{"compound": "monoclinic Li3PSO3", "space_group": "Cm", "method": "MACE-MPA-0 (machine-learned potential)", "remark": "doubtful: the cell and its end members may not have kept one structure", "mixing enthalpy with respect to I-42m Li3PO4 and I-42m Li3PS4 [meV atom⁻¹]": 59.03}